{"formula": "InPuSn2Cl8", "sg": "P-1", "xc": "r2SCAN+U", "calculated band gap Eg [eV]": 1.74}
{"formula": "P2S5", "sg": "C2/c", "xc": "r2SCAN+rVV10", "cell volume per atom [A^3/atom]": 22.9}